Q: What does r2SCAN50 give for Au3Li3H4F2 (space group Cm) (remark: doubtful: the cell and its end members may not have kept one structure)?
A: The ΔH_mix relative to LiAuH2 (R-3m) and LiAuF2 (R-3m) is -68.20 meV/atom.

Task: estimate the r2SCAN meta-GGA result for Au3Li3HF5 (space group Cm) (remark: doubtful: the cell and its end members may not have kept one structure).
Answer: ΔH_mix relative to LiAuH2 (R-3m) and LiAuF2 (R-3m) -54.05 meV/atom